Computed values

With DFT-r2SCAN, we obtain for tetragonal CCuSr [No. 139] a density ρ of 4.53 g/cc, a signed distance to the hull of all other phases (positive above) of 210 meV per atom, a cohesive energy of 4.35 eV per atom and a DOS(EF) of 0.81 per eV per atom. Calculations on hexagonal AsCl5Li8 [No. 187] with r2SCAN+rVV10 yield a density ρ of 1.94 g/cc, a signed distance to the hull of all other phases (positive above) of 60 meV per atom and a cohesive energy of 3.30 eV per atom. With r2SCAN+rVV10, we obtain for monoclinic OSeZn2 [No. 4] a density ρ of 5.49 g/cc, a signed distance to the hull of all other phases (positive above) of 49 meV per atom and a cohesive energy of 3.43 eV per atom. With DFT-r2SCAN, we obtain for MnIr4AlB2 [R-3m] a density ρ of 14.70 g/cc, a signed distance to the hull of all other phases (positive above) of 116 meV per atom, a cohesive energy of 6.40 eV per atom and a DOS(EF) of 0.33 per eV per atom. With DFT-r2SCAN, we obtain for orthorhombic Al2GeRu [No. 33] (nonmagnetic calculation) a density ρ of 6.04 g/cc, a cohesive energy of 4.70 eV per atom and a DOS(EF) of 0.267 per eV per atom. Calculations on triclinic InN5Zr3 [No. 2] with DFT-r2SCAN yield a density ρ of 6.28 g/cc, a signed distance to the hull of all other phases (positive above) of 70 meV per atom and a cohesive energy of 6.18 eV per atom. Calculations on trigonal CrP4Sn3 [No. 147] with r2SCAN+rVV10 yield a density ρ of 4.80 g/cc, a signed distance to the hull of all other phases (positive above) of 84 meV per atom, a cohesive energy of 3.66 eV per atom and a DOS(EF) of 0.23 per eV per atom. With r2SCAN+rVV10, we obtain for rhombohedral Cd2Li6O8 [No. 160] a density ρ of 4.21 g/cc, a signed distance to the hull of all other phases (positive above) of 77 meV per atom, a cohesive energy of 3.62 eV per atom and a DOS(EF) of 0.09 per eV per atom. With DFT-r2SCAN, we obtain for cubic Al3Mn2 [No. 213] a density ρ of 4.54 g/cc, a signed distance to the hull of all other phases (positive above) of 92 meV per atom, a cohesive energy of 3.65 eV per atom and a DOS(EF) of 0.42 per eV per atom. With DFT-r2SCAN, we obtain for monoclinic CuO6Pt2Sc [No. 3] a density ρ of 8.82 g/cc, a signed distance to the hull of all other phases (positive above) of 62 meV per atom and a cohesive energy of 5.06 eV per atom. With r2SCAN+rVV10, we obtain for trigonal InMgPdSb3 [No. 156] a density ρ of 6.27 g/cc, a signed distance to the hull of all other phases (positive above) of 85 meV per atom, a cohesive energy of 3.19 eV per atom and a DOS(EF) of 0.33 per eV per atom. With r2SCAN+rVV10, we obtain for monoclinic BiC [No. 12] a density ρ of 7.97 g/cc, a signed distance to the hull of all other phases (positive above) of 36 meV per atom, a cohesive energy of 5.09 eV per atom and a DOS(EF) of 0.11 per eV per atom. With DFT-r2SCAN, we obtain for monoclinic IrO4Sr [No. 13] a density ρ of 6.75 g/cc, a signed distance to the hull of all other phases (positive above) of 43 meV per atom and a cohesive energy of 4.97 eV per atom. With DFT-r2SCAN, we obtain for tetragonal Pd5SeTi [No. 123] a density ρ of 9.67 g/cc, a signed distance to the hull of all other phases (positive above) of 62 meV per atom, a cohesive energy of 4.42 eV per atom and a DOS(EF) of 0.52 per eV per atom. Calculations on trigonal Al36BeF37 [No. 143] (nonmagnetic calculation) with DFT-r2SCAN yield a density ρ of 2.93 g/cc, a cohesive energy of 4.78 eV per atom and a DOS(EF) of 0.115 per eV per atom. Calculations on tetragonal MnPRb [No. 129] with r2SCAN+rVV10 yield a density ρ of 3.94 g/cc, a signed distance to the hull of all other phases (positive above) of -106 meV per atom and a cohesive energy of 3.27 eV per atom.